O vacancy decorated with 2 F atoms close to the a-Al₂O₃/bixbyite-In₂O₃(001) interface, in the bixbyite In₂O₃ region, d = 0.0 Å from interface 1 / r²SCAN (remark: one site in one model; not checked against measurements) / binding energy (positive if bound) relative to 2 separate atoms of interstitial F 7.2 Å into the bixbyite In2O3 (Fermi level at the VBM of bixbyite In2O3): 3.58 eV / binding energy (positive if bound) relative to 2 separate atoms of interstitial F 7.2 Å into the bixbyite In2O3 (Fermi level at mid-gap of bixbyite In2O3): 5.82 eV / binding energy (positive if bound) relative to 2 separate atoms of interstitial F 7.2 Å into the bixbyite In2O3 (Fermi level at the CBM of bixbyite In2O3): 5.44 eV